crystal, symmetry, system, functional, remark, isotropic hyperfine coupling constant of ¹⁷⁷Hf [MHz], ¹⁷⁷Hf anisotropic hyperfine parameter b (A∥ = a + 2b) [MHz]
monoclinic HfO2, "P2_1/c, #14", "interstitial Ir, charge +2, spin 1/2, about Ci symmetry, nucleus: Hf with 7 O at 2.04 to 2.25 Å and 1 Ir at 2.58 Å, 2.58 Å from the atom with the most spin, mean of 2 alike", r2SCAN on HSE06 geometries, hardly checked against measurements for such a metal; the isotropic part lacks core polarization, -4.03, 0.49